Simulation summary

the gas-phase ion-pair formation e⁻ + PHEt → PH⁻ + C2H5⁺ + e⁻ was studied in ωB97M-V//ωB97X-D3(BJ) (remark: not checked against measurements), where its 0 K thermochemical threshold energy equals 9.77 eV.
the gas-phase dissociation InCl(OH2) → InCl + H2O was studied in ωB97M-V//ωB97X-D3(BJ) (remark: not checked against measurements), where its BDE(0 K) equals 0.37 eV.
Within r²SCAN+rVV10, the reaction Si-O + HF → Si-F + H-O of one molecule with one Si-O bond in methyl-terminated OSG (SiCOH) with Me/Si ≈ 0.67 (Si$_{27}$C$_{18}$O$_{45}$H$_{54}$ cell) (in the reactant complex for cleavage of one typical Si–O bond (length 1.61 Å, Si–O–Si angle 145°, Si center bound to 4 O, departing O to 2 Si)) (remark: the glass is a bond-switching model) is found to have a Si···O separation of the attacked centre and the leaving atom of 1.61 Å, a r(Si_attacked–F_molecule) of 4.01 Å, a distance of the transferred hydrogen atom from the molecule's fluorine atom of 0.95 Å and a separation between the departing oxygen and the hydrogen being transferred of 4.28 Å.
Within LAK + Boltzmann transport with a constant mean free path, Ni$_{2}$SbTe$_{2}$ [P6$_{3}$/mmc, No. 194] (r2SCAN-optimized geometry) (remark: the same calculation in r2SCAN missed its lab check; without dispersion, so weakly bound layers or chains may lie too far apart; so anisotropic that a polycrystal's value can lie far from the mean) is found to have a Hall carrier density at 295 K from the absolute value of the average Hall coefficient of 1.15 ×10²² cm⁻³ and a μ$_{H}$/λ at 295 K (mean free path λ in nm) of 2.39 cm²/(V s).